DFT results

r2SCAN+U predicts that Ca₂FeAl₂HSi₄BO₁₆ (P1̄, triclinic) has a Si 3p orbital occupancy per atom of 0.9, an occupied Si 3p band centre relative to the VBM of -6.20 eV, a B 2p orbital occupancy per atom of 1.0, an occupied B 2p band centre relative to the VBM of -7.52 eV, an O 2p orbital occupancy per atom of 5.2 and an occupied O 2p band centre relative to the VBM of -4.56 eV.
r2SCAN meta-GGA predicts that ordered Hf₀.₅Zr₀.₅B₂ (P6/mmm, hexagonal) has a Hf 5d orbital occupancy per atom of 3.0, a band center ε_5d − EF of occupied Hf states of -4.31 eV, a Zr 4d orbital occupancy per atom of 3.0, a band center ε_4d − EF of occupied Zr states of -3.78 eV, a B 2p orbital occupancy per atom of 2.5 and a band center ε_2p − EF of occupied B states of -5.12 eV.
r2SCAN meta-GGA predicts that Pd9AuAl2 (P4/mmm) has a Pd 4d orbital occupancy per atom of 9.3, a band center ε_4d − EF of occupied Pd states of -2.71 eV, an Au 5d orbital occupancy per atom of 9.7, a band center ε_5d − EF of occupied Au states of -4.27 eV, an Al 3p orbital occupancy per atom of 1.9 and a band center ε_3p − EF of occupied Al states of -3.96 eV.
r2SCAN meta-GGA gives the barium rhodium germanide BaRh₂Ge₂ (Fddd, orthorhombic) a Ba 5p orbital occupancy per atom of 6.0, a band center ε_5p − EF of occupied Ba states of -13.82 eV, a Rh 4d orbital occupancy per atom of 8.5, a band center ε_4d − EF of occupied Rh states of -3.01 eV, a Ge 4s orbital occupancy per atom of 1.5 and a band center ε_4s − EF of occupied Ge states of -9.21 eV.
r2SCAN meta-GGA predicts that KW₂O₅(AsO₄) (P2₁2₁2₁, orthorhombic) has an As 4p orbital occupancy per atom of 1.1, an occupied As 4p band centre relative to the VBM of -4.73 eV, an O 2p orbital occupancy per atom of 4.9 and an occupied O 2p band centre relative to the VBM of -2.38 eV.
r2SCAN meta-GGA predicts that the Sc-Ni-Cu compound Sc₅Ni₂Cu (I4/mcm, tetragonal) has a Sc 3d orbital occupancy per atom of 1.9, a band center ε_3d − EF of occupied Sc states of -1.63 eV, a Ni 3d orbital occupancy per atom of 8.9, a band center ε_3d − EF of occupied Ni states of -2.30 eV, a Cu 3d orbital occupancy per atom of 9.7 and a band center ε_3d − EF of occupied Cu states of -3.21 eV.
r2SCAN meta-GGA predicts that Sr3Ir2O7 (I4/mmm) has an Ir 5d orbital occupancy per atom of 6.7, a band center ε_5d − EF of occupied Ir states of -4.17 eV, an O 2p orbital occupancy per atom of 5.1 and a band center ε_2p − EF of occupied O states of -4.29 eV.
r2SCAN meta-GGA gives trigonal yttrium oxyfluoride an Y 4d orbital occupancy per atom of 1.1, an occupied Y 4d band centre relative to the VBM of -2.43 eV, an O 2p orbital occupancy per atom of 4.9, an occupied O 2p band centre relative to the VBM of -1.11 eV, a F 2p orbital occupancy per atom of 5.6 and an occupied F 2p band centre relative to the VBM of -3.92 eV.
r2SCAN meta-GGA gives the La-Ru-Au compound La₂RuAu (P4/mmm, tetragonal) an Au 5d orbital occupancy per atom of 9.6 and a band center ε_5d − EF of occupied Au states of -4.97 eV.
r2SCAN meta-GGA predicts that the lanthanum palladium gallium germanide LaPdGa₃Ge (I4mm, tetragonal) has a Ge 4p orbital occupancy per atom of 2.7 and a band center ε_4p − EF of occupied Ge states of -2.90 eV.
r2SCAN+U predicts that MnCrWO6 (P-1) has a Mn 3d orbital occupancy per atom of 4.9, an occupied Mn 3d band centre relative to the VBM of -3.78 eV, a Cr 3d orbital occupancy per atom of 4.1, an occupied Cr 3d band centre relative to the VBM of -2.35 eV, a W 5d orbital occupancy per atom of 3.0 and an occupied W 5d band centre relative to the VBM of -5.26 eV.
r2SCAN+rVV10 predicts that the barium calcium palladium antimonide Ba₂CaPd₄Sb₃ (P4̄m2, tetragonal) has a Sb 5p orbital occupancy per atom of 4.0 and a band center ε_5p − EF of occupied Sb states of -2.95 eV.
r2SCAN+rVV10 gives Ac₂PbAt₂ (R3̄m, rhombohedral) a Pb 6p orbital occupancy per atom of 3.2, an occupied Pb 6p band centre relative to the VBM of -0.72 eV, an At 6p orbital occupancy per atom of 5.2 and an occupied At 6p band centre relative to the VBM of -3.21 eV.
r2SCAN meta-GGA predicts that the calcium lead platinum oxide CaPb₂PtO₆ (Cmmm, orthorhombic) has a Pb 6s orbital occupancy per atom of 1.1, a band center ε_6s − EF of occupied Pb states of -8.12 eV, a Pb 6p orbital occupancy per atom of 0.9, a band center ε_6p − EF of occupied Pb states of -4.85 eV, a Pt 5d orbital occupancy per atom of 8.2 and a band center ε_5d − EF of occupied Pt states of -2.26 eV.
r2SCAN+rVV10 predicts that K2Cu2Te5 (Cmcm) has a Te 5p orbital occupancy per atom of 4.5 and a band center ε_5p − EF of occupied Te states of -2.84 eV.
r2SCAN meta-GGA gives AcCuAsH (P3m1, trigonal) an Ac 6d orbital occupancy per atom of 2.1, an Ac 5f orbital occupancy per atom of 0.5, an occupied Ac 5f band centre relative to the VBM of -3.09 eV, a Cu 3d orbital occupancy per atom of 9.7, an occupied Cu 3d band centre relative to the VBM of -2.83 eV and an As 4s orbital occupancy per atom of 1.5.
r2SCAN meta-GGA gives the strontium tungsten oxide Sr₃W₂O₉ (C2/c, monoclinic) a W 5d orbital occupancy per atom of 3.1, an occupied W 5d band centre relative to the VBM of -4.15 eV, an O 2p orbital occupancy per atom of 5.0 and an occupied O 2p band centre relative to the VBM of -2.19 eV.
r2SCAN+rVV10 predicts that La₄GaAsSe₂ (P2/m, monoclinic) has a La 5d orbital occupancy per atom of 2.0, a La 4f orbital occupancy per atom of 0.1, a band center ε_4f − EF of occupied La states of -1.95 eV, a Ga 4s orbital occupancy per atom of 1.2, a band center ε_4s − EF of occupied Ga states of -5.40 eV and a Ga 4p orbital occupancy per atom of 2.2.
r2SCAN+rVV10 predicts that KTlSiSeS₂ (C2/m, monoclinic) has a K 3p orbital occupancy per atom of 6.0, an occupied K 3p band centre relative to the VBM of -13.51 eV, a Tl 6s orbital occupancy per atom of 1.9, an occupied Tl 6s band centre relative to the VBM of -4.04 eV, a Tl 6p orbital occupancy per atom of 1.0 and a Si 3p orbital occupancy per atom of 2.2.
r2SCAN meta-GGA gives Sc5Ni2Ru (I4/mcm) a Sc 3d orbital occupancy per atom of 1.8, a band center ε_3d − EF of occupied Sc states of -1.79 eV, a Ni 3d orbital occupancy per atom of 8.9, a band center ε_3d − EF of occupied Ni states of -2.22 eV, a Ru 4d orbital occupancy per atom of 7.7 and a band center ε_4d − EF of occupied Ru states of -2.14 eV.
r2SCAN meta-GGA predicts that the La-Ir-In compound La₅IrIn (P4/mmm, tetragonal) has a La 5d orbital occupancy per atom of 2.2, a band center ε_5d − EF of occupied La states of -1.50 eV, a La 4f orbital occupancy per atom of 0.2, a band center ε_4f − EF of occupied La states of -1.32 eV, an Ir 5d orbital occupancy per atom of 7.9 and a band center ε_5d − EF of occupied Ir states of -2.79 eV.
r2SCAN+U predicts that the indium chromium vanadium oxide In₂CrVO₆ (R3, rhombohedral) has an In 5s orbital occupancy per atom of 0.6, an occupied In 5s band centre relative to the VBM of -6.32 eV, an In 5p orbital occupancy per atom of 0.7, an occupied In 5p band centre relative to the VBM of -4.82 eV, a Cr 3d orbital occupancy per atom of 4.1 and an occupied Cr 3d band centre relative to the VBM of -2.86 eV.
r2SCAN meta-GGA gives the Zr-Co-In compound Zr₃CoIn (C2/m, monoclinic) a Zr 4d orbital occupancy per atom of 3.1, a band center ε_4d − EF of occupied Zr states of -1.70 eV, a Co 3d orbital occupancy per atom of 7.8, a band center ε_3d − EF of occupied Co states of -2.26 eV, an In 5s orbital occupancy per atom of 1.1 and a band center ε_5s − EF of occupied In states of -5.88 eV.
r2SCAN+rVV10 gives the rubidium nickel neptunium selenide RbNiNpSe₃ (P2₁/m, monoclinic) a Rb 4p orbital occupancy per atom of 6.0, a band center ε_4p − EF of occupied Rb states of -11.28 eV, a Ni 3d orbital occupancy per atom of 8.7, a band center ε_3d − EF of occupied Ni states of -2.17 eV, a Np 6d orbital occupancy per atom of 2.2 and a Np 5f orbital occupancy per atom of 4.1.